DFT-LDA predicts that a 2D sheet of Al3TeSeS has an electron affinity of 4.1 eV. DFT (PBE) predicts that a 2D sheet of InI has an electron affinity of 2.7 eV. HSE06 hybrid DFT gives a 2D sheet of HfS2 (+2.25% biaxial strain in its plane) an electron affinity of 4.8 eV. HSE06 hybrid DFT predicts that a sheet of WMoO6 (+2% biaxial strain in its plane) (remark: doubtful) has an electron affinity of 8.4 eV.